Simulation summary

Crystal; Symmetry; Case; Method; Tuned short-range Hartree–Fock exchange fraction [%]; Position variance ⟨r²⟩ − ⟨r⟩² of the tuning Wannier function [Å²]
NaSbSe2; R-3m; -; an optimally tuned hybrid (PBE-based); 22.9; 3.77
PbYBiZrO6; Pc; -; an optimally tuned hybrid (PBE-based); 19.9; 1.20
Cs4HgCdSn2; P42/m; -; an optimally tuned hybrid (PBE-based); 15.2; 7.56
MgHfS3; R3c; -; an optimally tuned hybrid (PBE-based); 30.2; 2.25
InAl2F7; Pmc21; -; an optimally tuned hybrid (PBE-based); 45.7; 4.75
Ca2InGa2GeSi2O12F; P21/m; permittivity: HSE06; an optimally tuned hybrid (PBE-based, from HSE06's permittivity); 32.1; 0.93
molybdic oxide; R3c; -; an optimally tuned hybrid (PBE-based); 17.8; 1.21
NaCaWReO8; I-4; -; an optimally tuned hybrid (PBE-based); 24.8; 2.32
Ba3TeO6; P21/c; -; an optimally tuned hybrid (PBE-based); 25.0; 1.72
wurtz-kesterite Ag2ZnSiS4; -; -; an optimally tuned hybrid (PBE-based); 30.3; 2.05
CuCdZnAlTe4; Pc; -; an optimally tuned hybrid (PBE-based); 32.4; 3.40
SrHgO2; R-3m; -; an optimally tuned hybrid (PBE-based); 24.6; 1.43
triclinic bismuth orthotantalate; -; -; an optimally tuned hybrid (PBE-based); 21.2; 1.14
HgAl2Te4; Pc; -; an optimally tuned hybrid (PBE-based); 31.6; 3.31
TlYO3; Ibca; -; an optimally tuned hybrid (PBE-based); 18.7; 3.60
Si2O3Se; Ima2; -; an optimally tuned hybrid (PBE-based); 49.9; 3.02
wolframite-type scandium orthotantalate; -; -; an optimally tuned hybrid (PBE-based); 25.3; 1.07
Cs5Ta2Nb3O10F10; Cm; -; an optimally tuned hybrid (PBE-based); 23.7; 1.14
α-aluminum orthoarsenate; -; -; an optimally tuned hybrid (PBE-based); 34.7; 1.44
PtSe2; R-3m; -; an optimally tuned hybrid (PBE-based); 19.5; 2.85
monazite-type yttrium(III) phosphate; -; -; an optimally tuned hybrid (PBE-based); 34.2; 0.88
Sr2AuO3; C2/m; -; an optimally tuned hybrid (PBE-based); 23.6; 1.18
cobalt sulfoantimonide; Pbca; -; an optimally tuned hybrid (PBE-based); 8.3; 4.66
Li2Cd3GeTe3Se2S; P1; -; an optimally tuned hybrid (PBE-based); 37.6; 3.03
TlBaMg3V3O12; Imma; -; an optimally tuned hybrid (PBE-based); 21.5; 1.93
Rb3As9P2; Pbcn; -; an optimally tuned hybrid (PBE-based); 26.0; 3.55
Be2GeSiN4; I-4; -; an optimally tuned hybrid (PBE-based); 27.0; 1.28
Cs2RbGaOS2; P21/c; -; an optimally tuned hybrid (PBE-based); 34.2; 2.87
Li2AlBTe4; I-4; -; an optimally tuned hybrid (PBE-based); 37.0; 3.09
LiNbO3-type zinc tin trioxide; R3c; -; an optimally tuned hybrid (PBE-based); 24.3; 0.98
HgAsP; R3m; -; an optimally tuned hybrid (PBE-based); 37.2; 4.89
PdSi64; P-43m; -; an optimally tuned hybrid (PBE-based); 21.8; 1.84